YRh$_{2}$NiB in P4/mmm, +2% uniaxial strain along [100] / LAK / density of states within about 0.2 eV of the Fermi level 0.062 states/eV per atom
Rb2Pb2S3 in C2/m / GGA-PBEsol / mean electron effective mass 0.79 m_e
Eu2HfZrP4 in P2/m / PBEsol+U (remark: not the ground state) / net magnetic moment 1.72 μB/atom
wolframite indium orthoniobate / GGA-PBEsol / mean electronic relative permittivity 5.346 / long-wavelength refractive index (mean over directions) 2.312
Ti$_{3}$ZnCu$_{2}$Ga$_{6}$ in C2/m / r²SCAN / density 7.231 g/cm³ / mean distance to the nearest neighbour 2.696 Å / lattice constant a 9.380 Å / lattice constant b 5.526 Å / lattice constant c 6.689 Å / β of the conventional cell 91.80 °
Au$_{6}$LiAg in Cmmm, -0.75% uniaxial strain along [010] / HSE / computed band gap 0.00 eV
Li$_{2}$Mg$_{2}$TlGaO$_{6}$ in C2, +1.5% biaxial strain in the (001) plane / MACE-MPA-0 (machine-learned potential) / energy relative to the unstrained cell 3.454 meV/atom / mean in-plane stress, positive in tension 3.482 GPa
SrTiO$_{3}$ (strontium titanium oxide) in P2$_{1}$/m, +3% uniaxial strain along [001], other dimensions held / r²SCAN+D3(BJ)-ATM / mean electronic relative permittivity 3.311 / long-wavelength refractive index (mean over directions) 1.820; vs experiment: unstrained SrTiO3 (Pm-3m): electronic permittivity 6.2 (from n squared), refractive index 2.409 (single crystal, at 589 nm)
A15 Cr$_{3}$Ge / LDA / density of states within about 0.2 eV of the Fermi level 0.767 states/eV per atom
MoIrPt in I4mm / PBEsol+DMFT / largest lasting moment of a d shell in the paramagnet 0.108 μB / largest instantaneous moment of a d shell 1.757 μB / mass enhancement of the quasiparticles 1.054
Y$_{3}$Fe$_{2}$In in P4/mmm / LDA / density of states within about 0.2 eV of the Fermi level 1.427 states/eV per atom / spin polarisation near the Fermi level -57.76 % / largest spin moment on one atom 1.497 μB
GeS2 in P3121, +1.5% biaxial strain in the (0001) plane / HISS / lowest optical phonon at the zone centre (negative if imaginary) 48.53 cm⁻¹